compound	case	functional	number of broken back bonds in the cell
hydroxylated monoclinic ZrO<sub>2</sub> (001) slab, 7.5 bridging OH per nm², 3.7 OH per nm² replaced by Cl	periodic surface cell, 1.07 nm² in area	r2SCAN+rVV10	0